DFT results

Compound; System; Functional; Remark; Harmonic band position averaged over modes with intensities as weights [1/cm]; Anharmonic wavenumber ν̃_anh (Morse approximation) [1/cm]; Harmonic wavenumber with deuterium substituted for hydrogen [1/cm]
α-cristobalite SiO₂(101) with a single-silanol density of 4.9 nm⁻²; "band of the antisymmetric C-H stretch of CH3 bonded to N (the lower in wavenumber of 2 such; 4 modes per cell) at the reacting site after the step O-SiMe3* + SiH(NMe2)3 → O-SiH(NMe2)2* + SiMe3(NMe2) (earlier: SiMe3(NMe2) binds at O-H and loses NMe2 as HNMe2), lateral cell size 1.6 nm²"; r2SCAN+rVV10; "such values missed their lab check in r2SCAN+rVV10; the product may have lower forms"; 3019; 2888; 2235